Simulation summary

Task: estimate the rev-vdW-DF2 result for hexagonal boron nitride (under biaxial strain of +0.5% in the (0001) plane).
Answer: mean electron mass 0.52 electron masses

Q: What does DFT-PBEsol give for an isolated sheet of platinum diselenide?
A: The electron affinity is 4.36 eV.

Task: estimate the DFT (LDA) result for Ru2SrBaO6 (Imm2) (under biaxial strain of +2% in the (001) plane) (remark: doubtful).
Answer: density of states within about 0.2 eV of the Fermi level 0.713 states/eV per atom and energy relative to the unstrained cell 8.433 meV/atom

Task: estimate the PW91 result for TiNiCuGa (P4mm) (remark: doubtful: it includes the strain energy of another functional's geometry).
Answer: energy of formation -0.26 eV per atom

Q: What does DFT (LDA) give for MgGeO2 (C2/m) (at 10 GPa)?
A: The calculated smallest direct gap is 2.665 eV.

Task: estimate the DFT (LDA) result for an isolated sheet of indium monotelluride.
Answer: ionization potential 5.64 eV

Task: estimate the DFT-PBEsol result for an isolated sheet of MoSeTe.
Answer: ionization potential 5.04 eV

Task: estimate the DFT (r2SCAN) result for CaGeMoO6 (P312).
Answer: mean electron mass 0.84 electron masses

Task: estimate the PET-OMat-S (machine-learned potential) result for L12 Pd3Ti (Pm-3m).
Answer: longitudinal speed of sound in a polycrystal 5.283 km/s, transverse speed of sound in a polycrystal 2.912 km/s and elastic Debye temperature 391.0 K

Q: What does DFT (r2SCAN) give for NbTaNa2O6 (R3)?
A: The volume is 11.9 Å³ per atom.

Task: estimate the DFT (r2SCAN) result for SnZrSr2O6 (I4/m).
Answer: calculated smallest direct gap 4.488 eV

Q: What does MACE-MPA-0 (machine-learned potential) give for HfTiMoN3 (I4mm)?
A: The volume is 10.7 Å³ per atom.